formula; space group; case; functional; remark; lowest energy barrier for long-range migration of interstitial Cu [eV]
BaTcO3; Pm-3m, cubic; -; r2SCAN (on a learned potential's structures, which DFT didn't relax again where its forces were small, with any size correction from that potential's own relaxations); -; 1.04
Sr2V3O9; Cc; -; r2SCAN+U (on a learned potential's structures, which DFT didn't relax again where its forces were small, with any size correction from that potential's own relaxations); -; 0.79
Sr2InAlO5; Ima2; ion: Cu, by: interstitial, directions: 1; r2SCAN (on a learned potential's structures, which DFT didn't relax again where its forces were small, with any size correction from that potential's own relaxations); here with no correction for the supercell's size; 1.15
BeGa2O4; Cc, monoclinic; ion: Cu, by: interstitial, directions: 1; r2SCAN (on a learned potential's structures, which DFT didn't relax again where its forces were small, with any size correction from that potential's own relaxations); -; 2.22
Si39C41; I-4; ion: Cu, by: interstitial, directions: 1; r2SCAN (on a learned potential's structures, which DFT didn't relax again where its forces were small, with any size correction from that potential's own relaxations); -; 2.57
Ba3Rh2O9; P63/mmc, hexagonal; ion: Cu, by: interstitial, directions: 1; r2SCAN (on a learned potential's structures, which DFT didn't relax again where its forces were small, with any size correction from that potential's own relaxations); -; 2.71
AlV3O9; C2/c, monoclinic; -; r2SCAN (on a learned potential's structures, which DFT didn't relax again where its forces were small, with any size correction from that potential's own relaxations); -; 0.43
HfZr2O6; Pbca, orthorhombic; -; r2SCAN (on a learned potential's structures, which DFT didn't relax again where its forces were small, with any size correction from that potential's own relaxations); -; 1.77
Ba8Zr5W2O24; Cmmm, orthorhombic; ion: Cu, by: interstitial, directions: 1; r2SCAN (on a learned potential's structures, which DFT didn't relax again where its forces were small, with any size correction from that potential's own relaxations); -; 4.54
pyrochlore Lu2Pt2O7; -; ion: Cu, by: interstitial, directions: 1; r2SCAN (on a learned potential's structures, which DFT didn't relax again where its forces were small, with any size correction from that potential's own relaxations); -; 2.11
CaRu2O6; P-31m, trigonal; -; r2SCAN (on a learned potential's structures, which DFT didn't relax again where its forces were small, with any size correction from that potential's own relaxations); here with no correction for the supercell's size; 0.34
WO3; P63, hexagonal; ion: Cu, by: interstitial, directions: 1; r2SCAN (on a learned potential's structures, which DFT didn't relax again where its forces were small, with any size correction from that potential's own relaxations); -; 0.3